Compound & Space group & Case & Theory & Remark & Result \\
\hline
PdBi & P6$_3$/mmc, No. 194 & at the r2SCAN equilibrium geometry & DFT-PBEsol & - & mean Fermi velocity 9.89 ×10⁵ m/s \\
Cl substituting for Al at the coincidence interface of Al3Sc(111) with Ti-terminated TiN(111) & - & substituting for Al 1.1 Å from the interface plane, one solute atom per 0.87 nm², matched at 1:4 surface cells, rotated by 0°, TiN strained by -3.4% and -3.4% & DFT-r2SCAN & not checked against measurements; an idealized interface, with no sites tried inside the TiN & segregation energy from a substitutional site in bulk Al3Sc (negative if bound) -0.53 eV \\
the gas-phase dissociation Mo(CF3)Cl5 → MoCl5 + CF3 & - & - & B2GP-PLYP-D3(BJ)//ωB97X-D3(BJ) & not checked against measurements & bond dissociation energy at 0 K 0.60 eV \\
one He atom on defective freestanding ML h-BN (single V_B) & - & TS geometry for crossing the membrane & RPBE-D3(0) on r2SCAN+rVV10 geometries & - & net spin moment 1 μB; size of the largest atomic moment that opposes the main one (in its PAW sphere) 0.61 μB; size of the largest atomic moment (in its PAW sphere) 0.62 μB \\
amorphous InGaZnO4 & - & O atom (bonded to 3 Ga and 1 Zn; 3.86 Å from the defect) at interstitial H (charge -1; as a hydroxyl; nearest metals Ga at 2.3 Å, In at 2.4 Å, Ga at 2.4 Å, Ga at 2.6 Å and In at 3.0 Å) & HSE06 on r2SCAN geometries & such values missed their lab check; a learned potential made the glass; metals trap two of the electrons, and in HSE06 such forms are almost never as stable as charge +1; includes a lasting rearrangement of the glass & quadrupole coupling C_Q of ¹⁷O -3.21 MHz \\
the gas-phase reaction GeMe3(hmds) → GeMe3 + hmds & - & hmds: bis(trimethylsilyl)amido & PBE0-D3(BJ) & - & Ge-N distance to the leaving ligand in the reactant 1.870 Å; total Wiberg-Mayer bond order to the leaving ligand 0.82; relaxed force constant of the bond that breaks 283 N/m; Bader charge on the leaving ligand in the reactant -0.57 e; electronic dissociation energy to unrelaxed fragments 401 kJ/mol \\
hydroxylated monoclinic HfO2(-111), with 2.3 terminal OH and 2.3 bridging OH per nm² & - & surface Hf atom (bonded to 6 O, and to O of the adsorbate; 2.0 Å below the adsorbate-free surface's top heavy atom; one of 2 alike) beside intact adsorbed Hf(OMe)4, coverage 0.76 per nm² & r2SCAN on r2SCAN+rVV10 geometries & a bond of the surface opens & Bader charge of Hf (ground state) 2.65 e; Bader charge of Hf (with the core hole, counting its charge) 2.79 e; range of the initial-state Hf 4f7/2 shifts over the like atoms (highest less lowest) 0.05 eV \\
bond scission of adsorbed SiH$_3$SiH that gives SiH$_3$* and SiH* on Si-terminated WSi$_2$(112) with the tetragonal crystal structure & - & - & RPBE//rev-vdW-DF2 & - & activation barrier from the adsorbed reactant 0.64 eV \\
a free-standing (010) film of 6 cation layers cut from monoclinic (P21/c) Hf0.5Zr0.5O2 & - & Hf and Zr in alternate planes, with 1 H2O taken up on each face per 27 Å² cell & HSE06 on r2SCAN+rVV10 geometries & the same calculation in r2SCAN+rVV10 missed its lab check & surface energy (mean of both faces, relative to the crystal and free H2O at 0 K) 0.64 J/m2; energy change from the bare film (per H2O taken up, negative if favorable) -1.189 eV \\
theta-Al$_2$O$_3$ & C2/m, No. 12 & complex formed by interstitial H and interstitial H (H$_{\mathrm{i}}$–H$_{\mathrm{i}}$), lowest-energy configuration for each charge state & DFT-HSE06 & the pair may not be bound; not checked against measurements & transition level above the valence band top at a hydrostatic volume change of -1.5% (+2/0) 3.473 eV; transition level above the valence band top at a hydrostatic volume change of +1.5% (+2/0) 3.462 eV; transition level above the valence band top at -2% biaxial strain in the (001) plane (+2/0) 3.448 eV; transition level above the valence band top at +2% biaxial strain in the (001) plane (+2/0) 3.485 eV; transition level above the valence band top at -1% strain under uniaxial stress along [100] (+2/0) 3.471 eV; transition level above the valence band top at +1% strain under uniaxial stress along [100] (+2/0) 3.464 eV \\
adsorbate-free Ru(0001) & - & band of the C-H stretch of CH3 bonded to N (the highest in wavenumber of 5 such; one mode per cell) at the reacting site after the step Hf(NMe2)4 → Hf(NMe2)3* + NMe2*, cell area 1.0 nm² & DFT-PBEsol & not checked against measurements; the product may have lower forms & infrared intensity (per cell, field normal to the surface) 0.9 km/mol \\
wurtzite AlN with B on 16.7% of the cation sites & - & (0001) film at -3% biaxial strain, one quasi-random Al40B8N48 cell, single domain & DFT-PBEsol & not checked against measurements; linear only in small strains; functionals disagree widely & piezoelectric constant e33 -0.77 C/m² \\
regular network O atom close to the interface of amorphous HfO$_2$ on amorphous In$_3$GaZn$_2$O$_8$ & - & 1.2 Å into the amorphous HfO2 from interface 2, total charge +1, reaction: O-H → H on another O, sought towards the channel's middle & HISS & one path at one site in one model; not checked against measurements & forward barrier 0.37 eV; reverse barrier 0.10 eV; reaction energy (final less initial state) 0.27 eV \\
aqueous Si(OSiH3)3-NHSiH3 & - & before any attack on the bond shown by the dash & B3LYP-D4/C-PCM & - & Si-N distance (bond to the leaving group) 1.697 Å \\
amorphous Si3N4 with 4.3 NH2 and 4.3 NH per nm² & - & reaction N-H* + Hf(MeCp)2Me(OMe) → N-Hf(MeCp)2Me* + MeOH (Hf(MeCp)2Me(OMe) = methoxo(methyl)bis(methylcyclopentadienyl)hafnium) at a full inhibitor layer of acetylacetone (enol) (bound by Hacac + NH2* → C5H7O2* + NH3; 3.4 per nm²), less one molecule per cell,, 1.16 nm² cell & ωB97M-V//r2SCAN+rVV10 & not checked against measurements; a spectator ligand has slipped on or left its metal; its edge-sharing tetrahedra may be unusually reactive; one patch of a glass that a learned potential made; the slab has a lower form & reaction energy (from the separated reactants to the adsorbed products) 2.10 eV \\
one Bi atom on a perfect, vacancy-free 1T-SnS$_2$ ML sheet (freestanding) & - & - & HSE06+rVV10 on r2SCAN+rVV10 geometries & not checked against measurements & barrier to pass through the sheet from where it lands 3.47 eV; barrier to pass through the sheet from its deepest site 3.81 eV \\
rock-salt TaC & Fm-3m & B migration by the interstitial mechanism, path: the lowest for long-range travel & DFT-r2SCAN & a rival form or path lies close; not checked against measurements & lowest principal value of the saddle's elastic dipole less the ground state's orientation average (positive if it expands the crystal) -4.2 eV; middle principal value of the saddle's elastic dipole less the ground state's orientation average (positive if it expands the crystal) -1.8 eV; highest principal value of the saddle's elastic dipole less the ground state's orientation average (positive if it expands the crystal) 23.4 eV \\
acidic Ge–Te hydrolysis (cluster: GeH$_2$(OH)-TeGeH$_3$, model for: GeTe, etchant: aq. H$_3$O⁺) & - & 3 additional explicit water molecules, 1 M etchant, associative pathway, not the lowest path found & r2SCAN-D4/SMD//B3LYP-D4 & this method missed its lab check; probably too high, as the hydronium must stay beside the bond & Gibbs energy barrier at 25 °C (largest rise from the reactants or any minimum reached first) 105.0 kJ/mol \\
a-InGaO (In:Ga = 3:1) & - & In atom (bonded to 5 O at 2.07 to 2.29 Å) (the higher in coupling of 2 such), quenched sample no. 2, free of defects & LAK on r2SCAN geometries & such values missed their lab check, which had only other elements; a learned potential made the glass & quadrupole coupling C_Q of ¹¹⁵In 225 MHz \\
wurtzite-type AlN with yttrium substituted on 33.3% of the cation sites & - & (0001) film, biaxial strain ε = -2%, one quasi-random cation arrangement in an Al$_{32}$Y$_{16}$N$_{48}$ cell & r2SCAN+rVV10 & - & density 4.164 g/cm³; effective polar phonon frequency (perpendicular to c) 548 cm-1; effective polar phonon frequency (along c) 476 cm-1 \\
antipolar o-Hf$_{0.5}$Zr$_{0.5}$O$_2$ (Pbca) with 9.38% Be cation substitution compensated by 4.69% vacancies on the O sublattice & - & relaxed lattice parameters and positions (zero stress), one Zr$_{15}$Hf$_{14}$Be$_3$O$_{61}$ SQS, no configurational averaging & r2SCAN+rVV10 & - & volume per cation site 33.22 Å³ \\
a-InZnO (In:Zn = 1:5) & - & O atom (bonded to 1 In and 3 Zn; to 1 In and 4 Zn without the defect; 2.55 Å from the defect) at an O vacancy (charge +2; the missing O was bonded to 2 In and 2 Zn; nearest metals In at 1.8 Å, Zn at 2.2 Å, Zn at 2.5 Å, In at 2.9 Å and Zn at 3.2 Å) & DFT-r2SCAN & such values missed their lab check; a learned potential made the glass & quadrupole coupling C_Q of ¹⁷O -3.35 MHz; field-gradient asymmetry η 0.77 \\
wurtzite-type GaN with scandium substituted on 16.7% of the cation sites & - & biaxially strained (-3%) (0001) film, single Ga$_{40}$Sc$_8$N$_{48}$ SQS, coherent polarization reversal through the layered hexagonal phase & r2SCAN+rVV10 & - & volume per cation site (at the transition state) 24.33 Å³; c/a ratio (at the transition state) 1.818; calculated band gap (at the transition state) 1.89 eV \\
initial complex of In(CH$_3$)$_3$ with Al(CH$_3$)$_2$Cl on the gas-phase ligand-exchange pathway to In(CH$_3$)$_2$Cl + Al(CH$_3$)$_3$ & - & 2S+1 = 1 & PW6B95-D3(BJ)//ωB97X-D3(BJ) & not checked against measurements & enthalpy at 298 K relative to the separated reactants -64.2 kJ/mol \\
asymmetrical tilt boundary (0 1 $\bar{1}$)/($\bar{4}$ 5 $\bar{1}$) in face-centered cubic copper, tilt axis [111], misorientation 49.1° & - & - & r2SCAN + Landauer transport & this method missed its lab check; a form of nearly equal energy has another resistance & specific resistance 0.197 fΩ m²; mean electron reflection probability (incident from the (0 1 -1) grain) 19.0 %; mean electron reflection probability (incident from the (-4 5 -1) grain) 18.4 %; Landauer conductance per area 0.9496 ×10¹⁵ S/m² \\
the gas-phase reaction Hf(NMe2)3(NEt2) → HfH(NMe2)3 + EtN=CHMe & - & - & transition-state theory on ωB97M(2)//PBE0-D3(BJ) & not checked against measurements; the saddle lies below the separated products & log10 of the high-pressure rate constant in s⁻¹ (200 °C) -5.0; log10 of the high-pressure rate constant in s⁻¹ (300 °C) -1.8; log10 of the high-pressure rate constant in s⁻¹ (400 °C) 0.4 \\
hydroxylated anatase TiO$_2$ (001) facet with 4.7 singly coordinated OH groups per nm² & - & Si atom (bonded to N and 3 C) of intact adsorbed SiMe3(NMe2), adsorbed at an areal density of 0.78/nm² & r2SCAN ΔSCF on r2SCAN+rVV10 geometries & its lab check passed, but had no case like this; the real surface's full reconstruction is left out; at best metastable, as a reacted form is lower & core-level Si 2p3/2 binding energy (from the vacuum level of the adsorbate-free surface, calibrated to one measured line) 105.92 eV \\
the reaction SiI4* → SiI3* + I* on Co/Si-terminated CoSi(100) & - & - & optB88-vdW//rev-vdW-DF2 & the same calculation in rev-vdW-DF2 missed its lab check; further bonds break past the saddle & energy of the transition state relative to the gas-phase reactant -3.44 eV \\
amorphous In-Ga-Zn oxide (In:Ga:Zn = 5:1:3) & - & O atom (neighbours Ga at 1.85 Å (which has 4 O), Zn at 1.97 Å (4 O), In at 2.24 Å (6 O), Zn at 2.47 Å (4 O)), defect-free, quenched sample 2 & LAK ΔSCF on r2SCAN geometries & not checked against measurements; a learned potential made the glass & core-level O 1s binding-energy shift (relative to its element's mean in the defect-free film) 0.48 eV \\
[Ru(H$_2$NSO$_3$)(H$_2$O)$_5$]²⁺(aq) & - & octahedral, doublet, ligand bound by 1 amide N; ligand, in any protonation state: sulfamate & ωB97M-V/SMD//B3LYP-D4 with 12 explicit outer waters & - & total intrinsic atomic orbital charge on the outer waters 0.77 e \\
ZrSi2 & Cmcm & 0.2 at.% excess Zr & PBEsol + dilute-defect thermodynamics & the same calculation in r2SCAN missed its lab check on diffusion in compounds & effective activation energy at 300 °C of diffusion by the Si vacancy, formation plus migration (along c) 0.55 eV; effective activation energy at 300 °C of diffusion by the Zr antisite-vacancy pair, formation plus migration (along c) 2.04 eV; effective activation energy at 300 °C of diffusion by the Si interstitial, formation plus migration (along c) 4.93 eV \\
oxygen vacancy (V_O) in the vicinity of the HfO$_2$/Si(001) interface & - & depth 0.3 Å in a-HfO$_2$ from interface 1, top Si(001) face/HfO$_2$, site bound to 2 Si and 1 Hf & HISS & one site in one model; one charge is only metastable; the defect moves or rebonds away from this site; a nearby site is lower; the same calculation in HSE06 missed its lab check & transition level above valence band of Si (+1/0) -0.37 eV \\